DFT results

## Rh epilayer grown at 10 monolayers/s on a (100)-oriented Rh substrate at 700 K
DFT (PBE) results
activation energy for terrace diffusion: 0.912 eV
activation barrier for downward interlayer transport: 1.21 eV

## Pd epilayer grown at 0.001 monolayers/s on a (100)-oriented Pd substrate at 340 K
VASP (PBE) results
activation energy for terrace diffusion: 0.737 eV
common logarithm of the number of islands per square centimeter: 12.60
bare area fraction of the seed at θ = 1 ML: 31.7 %
proportion of atoms entering the seed by place exchange: 0.0 %

## Au on Pd(100) (strain +2%, substrate temperature 330 K, deposition rate 0.03 ML/s)
DFT (PBE) results
activation energy for terrace diffusion: 0.633 eV
activation barrier for downward interlayer transport: 0.529 eV

## Ag epilayer grown at 100 monolayers/s on a (100)-oriented Ag substrate at 412 K
DFT (PBE) results
activation energy for terrace diffusion: 0.434 eV
activation barrier for downward interlayer transport: 0.500 eV

## Pd on Rh(100), at 410 K and 0.5 ML/s
VASP (PBE) results
activation energy for terrace diffusion: 0.694 eV
activation barrier for downward interlayer transport: 0.729 eV
common logarithm of the number of islands per square centimeter: 12.73
bare area fraction of the seed at θ = 1 ML: 22.0 %
proportion of atoms entering the seed by place exchange: 0.0 %